{"formula": "a-InGaZnO4 (low density, 4.75 g/cc)", "case": "In atom (bonded to 5 O; 2.58 Å from the defect) at interstitial H (charge -1; as a hydroxyl; nearest metals Zn at 2.4 Å, In at 2.6 Å, In at 2.6 Å, In at 2.9 Å and Zn at 3.2 Å)", "xc": "r²SCAN", "remark": "not checked against measurements; a learned potential made the glass; it may ionize in a larger cell; metals trap two of the electrons, and in HSE06 such forms are almost never as stable as charge +1; without the cell's charged background, about 0.2 eV higher per unit of positive charge; with the core hole its sign may differ", "initial-state In 1s binding-energy shift (relative to its element's mean in the defect-free film) [eV]": 0.35, "initial-state In 1s binding-energy shift (relative to the same atom without the defect) [eV]": 0.09}